Calculated properties

According to PBEsol on HSE06 geometries, a complex of a strontium-on-hafnium substitution and a tantalum-on-hafnium substitution in hafnium zirconate (No. 7) (polar orthorhombic phase, Hf and Zr in alternate (001) planes, charge -2, spin 1/2, about C1 symmetry, nucleus: Zr with 7 O at 2.07 to 2.23 Å, 3.44 Å from the atom with the most spin) (remark: hardly checked against measurements for such a metal; the isotropic part lacks core polarization) has an axial ⁹¹Zr hyperfine coupling b (A∥ = a + 2b) of -1.17 MHz. According to DFT (r2SCAN), a Zn atom (bonded to 4 O; 2.50 Å from the defect) at an O vacancy (charge +2; the missing O was bonded to 1 In and 2 Zn; nearest metals Zn at 2.2 Å, In at 2.2 Å, Zn at 2.2 Å, Zn at 2.5 Å and Zn at 2.8 Å) in a-InZnO (In:Zn = 1:3) (remark: such values missed their lab check; a learned potential made the glass) has a quadrupole coupling C_Q of ⁶⁷Zn of 17.2 MHz and a field-gradient asymmetry η of 0.39. At the ωB97M-V//ωB97X-D3(BJ) level, the Sn(CH3)2Cl2···Al(CH3)2Cl product complex formed by gas-phase ligand exchange between Sn(CH3)Cl3 and Al(CH3)3 (multiplicity = 1) (remark: not checked against measurements) shows an enthalpy at 298 K relative to the separated reactants of -154.4 kJ/mol. According to DFT (PBEsol), the band of the antisymmetric Mo-F stretch of F bonded to Mo (one mode per cell) at the reacting site before the step O-MoF5* + H2O → O-MoF4(OH)* + HF (earlier: MoF6 binds at O-H and loses F as HF) on hydroxylated monoclinic HfO2(-111), with 2.3 terminal OH and 2.3 bridging OH per nm² (1.3 nm² cell) (remark: such values missed their lab check in r2SCAN+rVV10; other bonds also changed, which the equation doesn't show) has a harmonic wavenumber of 644 cm-1. According to PBEsol ΔSCF on r²SCAN+rVV10 geometries, an O atom (in C2H3O2; bonded to C, and to Zr of the surface) of reacted acetic acid (split into C2H3O2 (on Zr) and H (on O)) on hydroxylated monoclinic ZrO2 (001) facet with 7.5 μ-OH groups per nm² (at a coverage of 0.93/nm²) (remark: its lab check passed, but had no case like this; other products may be lower) has a core-level O 1s binding energy (from the vacuum level of the adsorbate-free surface, calibrated to one measured line) of 536.64 eV and a core-level O 1s binding-energy shift (relative to the substrate's own line) of 1.51 eV. According to PBEsol ΔSCF on r²SCAN+rVV10 geometries, an O atom (bonded to C, and to Al of the surface) of intact adsorbed HCHO on clean α-Al2O3(0001) slab (at a coverage of 0.73/nm²) has a core-level O 1s binding energy (from the vacuum level of the adsorbate-free surface, calibrated to one measured line) of 536.28 eV and a core-level O 1s binding-energy shift (relative to the substrate's own line) of 0.82 eV. According to PBEsol ΔSCF on r²SCAN+rVV10 geometries, an O atom (in a molecule with no bond to the surface; bonded to H and Si; accepting an H bond from O, donating an H bond to O) of intact adsorbed SiMe3(OH) on OH-terminated amorphous SiO2 (4.1 OH nm⁻²) (at a coverage of 0.69/nm²) (remark: its lab check passed, but had no case like this; one small patch, and a learned potential made the glass; the surface is metastable, as it has a lower form) has a core-level O 1s binding energy (from the vacuum level of the adsorbate-free surface, calibrated to one measured line) of 537.76 eV and a core-level O 1s binding-energy shift (relative to the substrate's own line) of -0.40 eV. At the LC-ωPBE-D3(BJ)/SMD//B3LYP-D4 level, the aqueous cleavage of the Si-Ge bond of SiH2(GeH3)-GeH3 (a cluster model of SiGe) by F⁻ with NH4⁺ (3 further explicit waters, etchant at 1 mol/L, its parts already together, associative path) (remark: this method missed its lab check; the change with temperature is unreliable; ωB97M-V's barriers for Ge and SiGe are far above those from measured etch rates) shows a log10 of the Eyring rate per bond in s⁻¹ (80 °C, 1 mol/L of preassociated etchant) of -3.6. According to HISS, an oxygen vacancy in rutile (titanium(IV) oxide) (N↑ − N↓ equivalent to 1 μB at q = +1 and 2 μB at q = 0) (remark: depends on the cell's size; this method missed its lab check) has a transition level above valence band (+1/0) of 3.44 eV and a transition level below conduction band (+1/0) of 0.72 eV. At the optB88-vdW//rev-vdW-DF2 level, N2H4* + F* -> NH2NH* + HF* on Hf/N-terminated HfN (100) (remark: the same calculation in rev-vdW-DF2 missed its lab check; freeing the products takes more than this barrier; a lower minimum lies just before the saddle; probably too high; no saddle, and the path may rise further; a reactant or product has no intact minimum) shows an energy of the proposed path's top above the separately adsorbed reactants of 1.48 eV. At the r²SCAN+rVV10//rev-vdW-DF2 level, CH3CHOH adsorbed on a (110) molybdenum surface already carrying 2.3 ethylcyclopentadienyl ligands per square nanometer (surface cell area 1.75 nm²) (remark: the same calculation in rev-vdW-DF2 missed its lab check on clean surfaces; the clean surface's cell may differ in width) shows a change in adsorption energy from the clean surface (positive if weaker) of 0.41 eV. According to HSE06 on r²SCAN geometries, an O atom (bonded to 3 In and 1 Zn; 3.45 Å from the defect) at interstitial H (charge +1; as a hydroxyl; nearest metals Zn at 2.4 Å, Zn at 2.5 Å, Zn at 2.5 Å, In at 2.8 Å and Zn at 2.9 Å) in a-InZnO (In:Zn = 2:1) (remark: such values missed their lab check; a learned potential made the glass; the sign means little, as η is near 1) has a quadrupole coupling C_Q of ¹⁷O of 2.93 MHz. At the DFT (r2SCAN) level, substitutional C on an O site with added H near the amorphous Al2O3/amorphous InGa3Zn2O8 interface (z = 5.9 Å into amorphous InGa3Zn2O8, with z = 0 at interface 1) (remark: one site in one model; one charge is only metastable; the glass itself may hold the carrier; the passivant doesn't stay bonded at the defect; includes a wider rearrangement of the stack; an unsure charge correction; the same calculation in HSE06 missed its lab check) shows a transition level above valence band of amorphous InGa3Zn2O8 (+5/+1) of 2.16 eV. According to r²SCAN+rVV10, 5-atom Bi cluster on the clean buckled-dimer Ge(100)-p(2×2) surface (most stable horizontal arrangement) has a shortest Bi-Bi distance within the cluster of 2.98 Å, a shortest distance to a surface Ge atom of 2.71 Å, a net Bader charge on the cluster of 0.36 e, a net Hirshfeld spin moment on the cluster of 0.7 μB and an adhesion energy against the free cluster frozen in this shape (positive if bound) of 7.59 eV. According to ωB97X-D3(BJ), AlH(CH3)Cl + HCl → AlHCl2 + CH4 (gas-phase protonolysis) has a Al-C distance (reacting bond in the first reactant) of 1.94 Å, a Al-C Mayer bond order (reacting bond in the first reactant) of 1.10, a Hirshfeld charge on the Al in the first reactant of 0.55 e, a H-Cl distance (reacting bond in the second reactant) of 1.28 Å and a H-Cl Mayer bond order (reacting bond in the second reactant) of 0.99. According to HISS, a vacant O site near the interface of the ZrO2/SiO2 stack on the (001) face of Si (0.1 Å on the a-SiO2 side of interface 3, the second one between SiO2 and ZrO2, site bonded to 3 Zr atoms) (remark: one site in one model; the same calculation in HSE06 missed its lab check) has a transition level above valence band of Si (+1/0) of 0.60 eV.